Q: What does r²SCAN give for MgCd4S2Se3 in Imm2 (-3% biaxial strain in the (001) plane)?
A: The minimum optical phonon frequency ω_min at the Γ point (imaginary modes negative) is 32.87 cm-1, the average ε_∞ is 5.631 and the long-wavelength refractive index n_∞ averaged over polarisation directions is 2.373.

Task: estimate the HSE06 result for trigonal Be₂SrAs₂ in #164.
Answer: electron effective mass m* 0.38 m₀

Task: estimate the r²SCAN result for BaTiMnBi2O in Pmmm (remark: doubtful; without LO-TO splitting).
Answer: highest Γ-point phonon frequency 375 cm-1

Q: What does PET-OMat-S (machine-learned potential) give for tetragonal Ta₅Cr in #123?
A: The E_f is 0.02 eV per atom.

Q: What does HSE06 give for Pb3GeSi10 in R3m?
A: The computed energy band gap is 0.00 eV.

Q: What does r²SCAN give for TiNi2 in Cmcm (+1% uniaxial strain along [010]) (remark: doubtful: the average over energy may be far from the value at the Fermi level itself, and can even change the other way)?
A: The electronic density of states near the Fermi level (within about 0.2 eV) is 0.856 states/eV per atom.

Q: What does PBEsol give for trigonal Lu₂N in #164?
A: The ρλ figure of merit for basal-plane transport is 12.57 10⁻¹⁶ Ω m² and the c-axis resistivity–mean free path product is 14.72 10⁻¹⁶ Ω m².

Task: estimate the PET-OMAD-S (machine-learned potential) result for tetragonal TiRuIrSn in #119.
Answer: E_f -0.57 eV per atom